Calculated properties

amorphous Al2O3 with 7.2 OH per nm², reaction B2H6 → B2H6* (in which its B-H bond parts), 1.11 nm² cell by r2SCAN+rVV10 (remark: this method missed its lab check on barriers; includes a surface proton's move; one patch of a glass that a learned potential made; the slab has a lower form) → transition-state energy relative to the adsorbed state 0.44 eV